Simulation summary

crystal	case	theory	remark	result
In-Ga-Zn oxide (amorphous, 1:3:6 metal atomic ratio)	Ga atom (bonded to 4 O; 3.72 Å from the defect) at interstitial H (charge -1; as a hydroxyl; nearest metals Zn at 2.3 Å, Zn at 2.4 Å, Ga at 2.6 Å, Zn at 2.6 Å and In at 3.0 Å)	LAK on r²SCAN geometries	such values missed their lab check; a learned potential made the glass; metals trap two of the electrons, and in HSE06 such forms are almost never as stable as charge +1; includes a lasting rearrangement of the glass; the sign means little, as η is near 1	quadrupole coupling C_Q of ⁷¹Ga -7.6 MHz
amorphous GaZnO_x (Ga/Zn = 1/1)	Ga atom (bonded to 5 O; 3.27 Å from the defect) at an O vacancy holding one H (charge +1; as H on metal; the missing O was bonded to 1 Ga and 3 Zn; nearest metals Zn at 2.0 Å, Zn at 2.0 Å, Ga at 2.1 Å, Zn at 2.1 Å and Ga at 3.2 Å)	HSE06 on r²SCAN geometries	such values missed their lab check; a learned potential made the glass	quadrupole coupling C_Q of ⁷¹Ga -25.2 MHz
amorphous InGaO_x (In/Ga = 1/1)	Ga atom (bonded to 4 O; 2.84 Å from the defect) at interstitial H (charge +1; as a hydroxyl; nearest metals Ga at 2.3 Å, Ga at 2.4 Å, Ga at 2.7 Å, Ga at 2.8 Å and In at 2.9 Å)	r2SCAN	such values missed their lab check; a learned potential made the glass	quadrupole coupling C_Q of ⁷¹Ga 21.4 MHz; field-gradient asymmetry η 0.05
amorphous GaZnO_x (Ga/Zn = 2/1)	Ga atom (with a share of the trapped electrons; neighbours O at 1.88, 1.91 and 2.04 Å; nearest metal Zn at 2.37 Å; 5.64 Å from the defect) at interstitial H (charge -1; as a hydroxyl; nearest metals Ga at 2.4 Å, Ga at 2.4 Å, Ga at 2.6 Å, Ga at 2.9 Å and Ga at 3.0 Å)	LAK on r²SCAN geometries	such values missed their lab check; a learned potential made the glass; metals trap two of the electrons; includes a lasting rearrangement of the glass	quadrupole coupling C_Q of ⁷¹Ga -30.6 MHz; field-gradient asymmetry η 0.65
Ga2O3 with an amorphous structure	Ga atom (bonded to 5 O; 2.85 Å from the defect) at interstitial H (charge -1; as a hydroxyl; nearest metals Ga at 2.4 Å, Ga at 2.4 Å, Ga at 2.6 Å, Ga at 2.6 Å and Ga at 2.6 Å)	LAK on r²SCAN geometries	such values missed their lab check; a learned potential made the glass; metals trap two of the electrons; includes a lasting rearrangement of the glass; the sign means little, as η is near 1	quadrupole coupling C_Q of ⁷¹Ga 8.4 MHz
In-Ga-Zn oxide (amorphous, 1:4:1 metal atomic ratio)	Ga atom (bonded to 5 O; to 4 O without the defect; 3.68 Å from the defect) at an O vacancy (charge 0; the missing O was bonded to 3 Ga; nearest metals Ga at 1.4 Å, Ga at 1.7 Å, Ga at 2.0 Å, Ga at 3.3 Å and Ga at 3.7 Å)	r2SCAN	such values missed their lab check; a learned potential made the glass; includes a lasting rearrangement of the glass	quadrupole coupling C_Q of ⁷¹Ga -11.7 MHz; field-gradient asymmetry η 0.26
In-Ga-Zn oxide (amorphous, 3:2:1 metal atomic ratio)	Ga atom (neighbours O at 1.80, 1.81, 1.82 and 1.84 Å; nearest metal Zn at 3.01 Å; 3.75 Å from the defect) at an O vacancy (charge +2; the missing O was bonded to 1 In and 2 Ga; nearest metals In at 2.2 Å, Ga at 2.4 Å, Ga at 3.2 Å, In at 3.7 Å and Ga at 3.8 Å)	LAK on r²SCAN geometries	such values missed their lab check; a learned potential made the glass	quadrupole coupling C_Q of ⁷¹Ga -10.3 MHz; field-gradient asymmetry η 0.74
amorphous InGaO_x (In/Ga = 1/5)	Ga atom (bonded to 5 O at 1.90 to 1.96 Å), sample 8, generated by quenching, no defect introduced	HSE06 on r²SCAN geometries	such values missed their lab check; a learned potential made the glass	quadrupole coupling C_Q of ⁷¹Ga 15.1 MHz
amorphous InGaO_x (In/Ga = 2/1)	Ga atom (bonded to 6 O; 3.73 Å from the defect) at an O vacancy (charge +2; the missing O was bonded to 4 In; nearest metals In at 2.2 Å, In at 2.4 Å, In at 2.6 Å, In at 2.7 Å and In at 3.5 Å)	LAK on r²SCAN geometries	such values missed their lab check; a learned potential made the glass	quadrupole coupling C_Q of ⁷¹Ga 11.9 MHz
amorphous In-Ga-Zn oxide (In:Ga:Zn = 2:3:1)	Ga atom (bonded to 4 O at 1.84 to 1.92 Å) (the lower in coupling of 2 such), defect-free, quenched sample 6	r2SCAN	such values missed their lab check; a learned potential made the glass	quadrupole coupling C_Q of ⁷¹Ga 20.0 MHz; field-gradient asymmetry η 0.41
amorphous InGaO_x (In/Ga = 1/2)	Ga atom (bonded to 4 O; 3.84 Å from the defect) at an O vacancy holding one H (charge -1; as H on metal; the missing O was bonded to 1 In and 2 Ga; nearest metals Ga at 1.8 Å, In at 2.1 Å, Ga at 2.4 Å, In at 3.0 Å and Ga at 3.6 Å)	LAK on r²SCAN geometries	such values missed their lab check; a learned potential made the glass; it may ionize in a larger cell; metals trap two of the electrons, and in HSE06 such forms are almost never as stable as charge +1	quadrupole coupling C_Q of ⁷¹Ga -16.3 MHz
amorphous GaZnO_x (Ga/Zn = 5/1)	Ga atom (bonded to 4 O; 2.58 Å from the defect) at an O vacancy (charge 0; the missing O was bonded to 3 Ga; nearest metals Ga at 1.2 Å, Ga at 1.7 Å, Ga at 2.6 Å, Ga at 3.1 Å and Ga at 3.1 Å)	HSE06 on r²SCAN geometries	such values missed their lab check; a learned potential made the glass; includes a lasting rearrangement of the glass	quadrupole coupling C_Q of ⁷¹Ga -26.6 MHz